Computed values

CCr3GaN (space group P-3m1); r2SCAN; DOS at the Fermi level: 0.44 per eV per atom
IrPtRh2 (space group Pmmm); r2SCAN; interband part of Im ε(ω) at a photon energy of 3 eV: 14; interband part of Im ε(ω) at a photon energy of 5 eV: 4.0
CuLa2Pt4Sn3 (space group P-4m2); r2SCAN; unscreened plasma energy of the conduction electrons: 4.02 eV; minimum unscreened ħω_p over polarizations: 2.61 eV; first (lowest) plasmon energy: 12.40 eV; α_s (opaque sample): 44 %; light transmittance τ_v of a 10 nm layer: 31 %; spectral extent of optical hyperbolicity: 0.00 eV
CuPdPtS4 (space group Imma); r2SCAN; V_zz(Cu): -0.57 ×10²¹ V/m²; Cu quadrupolar asymmetry parameter η_Q: 0.17; Cu quadrupolar coupling magnitude: 3.02 MHz; maximum copper nuclear quadrupole resonance (NQR) frequency: 1.52 MHz
wurtzite-stannite copper zinc silicon selenide; r2SCAN; elastic constant C44: 27.0 GPa; elastic constant C55: 26.4 GPa; elastic constant C66: 29.4 GPa
V7Fe6 (space group R-3m); r2SCAN; average QTAIM charge of V: 0.64 e; average QTAIM charge of Fe: -0.75 e
CrP4V (space group Cm); r2SCAN; logarithmic volume derivative of the magnetic moment: 3.26; bulk modulus: 160 GPa
AlGa2Pd5 (space group Pbam); r2SCAN; mean Bader atomic volume of palladium: 17.2 Å³; mean Bader atomic volume of gallium: 11.9 Å³; mean Bader atomic volume of aluminum: 5.8 Å³
FeMg4O5 (space group P-1); r2SCAN+U; energy above the ground-state hull: 9 meV/atom; density ρ: 4.07 g cm⁻³
Au6Pd5Pt (space group Immm); r2SCAN; Pd 4d partial density of states at the Fermi level per eV per Pd atom: 0.59; Pt 5d partial density of states at the Fermi level per eV per Pt atom: 0.85; Au 5d partial density of states at the Fermi level per eV per Au atom: 0.14
Ba4ClI2Rh (space group P2/m); r2SCAN+rVV10; Ba 5p orbital occupancy per atom: 6.0; DOS-weighted average of E − E_F over occupied Ba 5p states: -14.71 eV; Rh 4d orbital occupancy per atom: 9.0; DOS-weighted average of E − E_F over occupied Rh 4d states: -2.14 eV; I 5p orbital occupancy per atom: 5.7; DOS-weighted average of E − E_F over occupied I 5p states: -5.23 eV
MgIr2Ge (space group Fm-3m); r2SCAN; interband part of Im ε(ω) at a photon energy of 3 eV: 17; interband part of Im ε(ω) at a photon energy of 5 eV: 8.6